Calculated properties

## MgZn3Cd2S2Se4 (Cm, #8)
PET-OMat-S+D3(BJ) (machine-learned potential) results
energy of formation: -0.77 eV per atom

## InGa4P2As3 (Imm2), -2% uniaxial strain along [010]
SG4 results
hole mass (harmonic mean over directions): 0.296 m_e

## ZnAlSbSe (R3m, #160), at the lattice parameters of CdAlSbSe
LDA results
theoretical band gap: 0.00 eV

## Sc5Ag4In intermetallic (P4/mmm, #123), (001) in-plane biaxial strain of +1.5%
TPSS results
density of states within about 0.2 eV of the Fermi level: 0.906 states/eV per atom